rev-vdW-DF2 predicts that graphite (carbon) (P6₃/mmc) ((0001) biaxial strain, ε = -1%) has a ⟨σ∥⟩ (tension positive) of -13.17 GPa.
DFT (LDA) gives zinc blende ZnS (F4̄3m) ((001) biaxial strain, ε∥ = +3%, ε⊥ = 0) (remark: doubtful) a ⟨σ∥⟩ (tension positive) of 4.887 GPa.
DFT-PBEsol gives β-Cu₂BaS₂ ((001) biaxial strain, ε = +3%) (remark: doubtful) a ⟨σ∥⟩ (tension positive) of 3.286 GPa.
DFT (LDA) predicts that delafossite CuGaO2 (R-3m) (+1% biaxial strain in the (0001) plane) (remark: doubtful) has a ⟨σ∥⟩ (tension positive) of 2.552 GPa.
rev-vdW-DF2 gives AlGaO₃ (R3m) ((0001) biaxial strain, ε = +1.5%) (remark: doubtful) a ⟨σ∥⟩ (tension positive) of -1.329 GPa.
PBE+D3(BJ) predicts that GaBNAs (P-6m2) (+0.5% biaxial strain in the (0001) plane) (remark: doubtful) has a ⟨σ∥⟩ (tension positive) of 2.683 GPa.
RPBE gives rhombohedral potassium metaniobate (R3m) ((0001) biaxial strain, ε = -0.75%) a ⟨σ∥⟩ (tension positive) of -1.573 GPa.
DFT (LDA) gives B2 MgAg (Pm-3m) (+3% biaxial strain in the (001) plane) (remark: doubtful: the k-mesh, or the interpolation on it, may be too coarse) a ⟨σ∥⟩ (tension positive) of 3.105 GPa.
DFT-PBE predicts that zinc blende ZnSe (F4̄3m) ((001) biaxial strain, ε = +0.8%) (remark: doubtful) has a ⟨σ∥⟩ (tension positive) of 0.576 GPa.